Computed values

CCSD(T)//ωB97X-D3(BJ) run on reaction Pt(C2H4)(CO)2(g) → Pt(CO)2(g) + C2H4(g) (remark: not checked against measurements) finished: dissociation energy at 0 K = 1.01 eV
CCSD(T)//ωB97X-D3(BJ) run on gas-phase dissociation Co(MeCp)H → Co(MeCp) + H (remark: not checked against measurements) finished: dissociation energy at 0 K = 2.99 eV